Simulation summary

Calculations on an O vacancy with added S near the interface of amorphous HfO2 on amorphous InGa3Zn2O8 (0.7 Å into the amorphous InGa3Zn2O8 from interface 1) with HSE06 hybrid DFT (remark: one site in one model; shallow levels aren't counted; includes a wider rearrangement of the stack) yield a stable charge with the Fermi level at the VBM of amorphous InGa3Zn2O8 of 4 e and a stable charge with the Fermi level at the CBM of amorphous InGa3Zn2O8 of 0.00 e.